* orthorhombic Mg<sub>2</sub>Y<sub>4</sub>Ni<sub>2</sub>CuAg [Amm2, #38]: r²SCAN (remark: doubtful: it includes the strain energy of another functional's geometry) ΔH<sub>mix</sub> relative to MgY<sub>2</sub>NiAg (Cmmm) and MgY<sub>2</sub>NiCu (Cmmm) 3.011 meV/atom